DFT results

[PBEsol] B2 MgAu, -2.4% uniaxial strain along [001], other dimensions held: resistivity times mean free path, ρλ (in the basal plane) = 8.575 10⁻¹⁶ Ω m², resistivity times mean free path, ρλ (along c) = 8.665 10⁻¹⁶ Ω m², energy relative to the unstrained cell = 2.457 meV/atom, uniaxial stress, positive in tension = -2.379 GPa
[PBE] ZrTaC₂ (space group P4/mmm): resistivity times mean free path, ρλ (in the basal plane) = 10.32 10⁻¹⁶ Ω m², resistivity times mean free path, ρλ (along c) = 9.365 10⁻¹⁶ Ω m²
[vdW-DF-cx] L10 TiAl, at 10 GPa: resistivity times mean free path, ρλ (in the basal plane) = 7.497 10⁻¹⁶ Ω m², resistivity times mean free path, ρλ (along c) = 9.880 10⁻¹⁶ Ω m²
[PBEsol] rock salt ScS, +3% biaxial strain in the (111) plane, other dimensions held: resistivity times mean free path, ρλ (in the basal plane) = 9.027 10⁻¹⁶ Ω m², resistivity times mean free path, ρλ (along c) = 9.003 10⁻¹⁶ Ω m², energy relative to the unstrained cell = 22.23 meV/atom, mean in-plane stress, positive in tension = 6.454 GPa
[PW91] ZnPt (space group P-6m2), on the lattice of LiPt: resistivity times mean free path, ρλ (in the basal plane) = 7.129 10⁻¹⁶ Ω m², resistivity times mean free path, ρλ (along c) = 6.562 10⁻¹⁶ Ω m²
[PW91] 3C-Ag, -1% biaxial strain in the (001) plane: resistivity times mean free path, ρλ (in the basal plane) = 8.354 10⁻¹⁶ Ω m², resistivity times mean free path, ρλ (along c) = 8.301 10⁻¹⁶ Ω m²
[PBE] hcp Li (space group P6₃/mmc): resistivity times mean free path, ρλ (in the basal plane) = 9.737 10⁻¹⁶ Ω m², resistivity times mean free path, ρλ (along c) = 9.241 10⁻¹⁶ Ω m²
[PBEsol] rock salt LuS, -0.75% biaxial strain in the (001) plane: resistivity times mean free path, ρλ (in the basal plane) = 8.980 10⁻¹⁶ Ω m², resistivity times mean free path, ρλ (along c) = 9.149 10⁻¹⁶ Ω m², energy relative to the unstrained cell = 2.094 meV/atom, mean in-plane stress, positive in tension = -2.426 GPa
[PBEsol] NiAs-type CoAs: resistivity times mean free path, ρλ (in the basal plane) = 7.486 10⁻¹⁶ Ω m², resistivity times mean free path, ρλ (along c) = 9.937 10⁻¹⁶ Ω m²
[PBEsol] ordered Ta₀.₅Nb₀.₅P (space group P4/mmm): resistivity times mean free path, ρλ (in the basal plane) = 5.809 10⁻¹⁶ Ω m², resistivity times mean free path, ρλ (along c) = 6.221 10⁻¹⁶ Ω m², Poisson's ratio (Hill average) = 0.310, longitudinal speed of sound in a polycrystal = 5.865 km/s, transverse speed of sound in a polycrystal = 3.080 km/s, elastic Debye temperature = 408.9 K
[r²SCAN] RuMo (space group P-3m1), on the lattice of RuIr: resistivity times mean free path, ρλ (in the basal plane) = 5.125 10⁻¹⁶ Ω m², resistivity times mean free path, ρλ (along c) = 9.594 10⁻¹⁶ Ω m²
[PBEsol] NiAs-type VP: resistivity times mean free path, ρλ (in the basal plane) = 15.11 10⁻¹⁶ Ω m², resistivity times mean free path, ρλ (along c) = 12.88 10⁻¹⁶ Ω m²
[PBEsol] TiMoC (space group P3m1): resistivity times mean free path, ρλ (in the basal plane) = 19.07 10⁻¹⁶ Ω m², resistivity times mean free path, ρλ (along c) = 17.74 10⁻¹⁶ Ω m²
[r²SCAN] rock-salt SnAs (space group Fm-3m), -1% uniaxial strain along [001]: resistivity times mean free path, ρλ (in the basal plane) = 9.778 10⁻¹⁶ Ω m², resistivity times mean free path, ρλ (along c) = 9.343 10⁻¹⁶ Ω m², energy relative to the unstrained cell = 1.283 meV/atom, uniaxial stress, positive in tension = -1.687 GPa
[PBEsol] AlB2-type ScB₂: resistivity times mean free path, ρλ (in the basal plane) = 9.075 10⁻¹⁶ Ω m², resistivity times mean free path, ρλ (along c) = 10.96 10⁻¹⁶ Ω m²
[PBEsol] NiAs-type ScTe, -2.4% uniaxial strain along [0001]: resistivity times mean free path, ρλ (in the basal plane) = 25.03 10⁻¹⁶ Ω m², resistivity times mean free path, ρλ (along c) = 12.51 10⁻¹⁶ Ω m², energy relative to the unstrained cell = 2.291 meV/atom, uniaxial stress, positive in tension = -1.171 GPa